DFT results

crystal	symmetry	functional	result	lab value
RbAlF4	Ima2, no. 46	r²SCAN	density 3.58 g/cm³; formation energy with respect to competing phases 8 meV per atom; E_coh 4.95 eV/atom	-
Pb2GeI2Cl4	I4/mmm, no. 139	r2SCAN+rVV10	density 5.82 g/cm³; E_coh 3.03 eV/atom	-
Sb4Te2Se	R-3m, no. 166	LDA	density 6.71 g/cm³; electronic DOS g(EF) 0.03 per eV per atom	-
RbHSe	P63mc, no. 186	r²SCAN	density 2.93 g/cm³; formation energy with respect to competing phases 26 meV per atom; E_coh 2.67 eV/atom	-
α-LiBi	-	r²SCAN	density 7.50 g/cm³; formation energy with respect to competing phases 17 meV per atom; E_coh 2.33 eV/atom; electronic DOS g(EF) 0.31 per eV per atom	density = 7.43 g/cm³ (tetragonal, X-ray)
AgInI2	I4/mcm, no. 140	r2SCAN+rVV10	density 6.09 g/cm³; formation energy with respect to competing phases 49 meV per atom; E_coh 2.57 eV/atom	-
Na2PtH4	I4/mmm, no. 139	r²SCAN	density 4.53 g/cm³; formation energy with respect to competing phases -31 meV per atom; E_coh 2.90 eV/atom	-
Cu2P2SeS	Cc, no. 9	r²SCAN	density 4.56 g/cm³; formation energy with respect to competing phases 25 meV per atom; E_coh 3.56 eV/atom	-